First-principles data

the gas-phase reaction Sc(OH)3 → Sc(OH)2 + OH
functional: PBE0-D3(BJ)
Sc-O bond distance to the departing ligand in the reactant complex: 1.875 Å
total WMBO to the leaving ligand: 0.91
compliance-based force constant of the bond that breaks: 297 N/m
total Bader charge of the departing ligand in the reactant complex: -0.71 e
non-ZPE-corrected dissociation energy to fragments in their unrelaxed geometries: 527 kJ/mol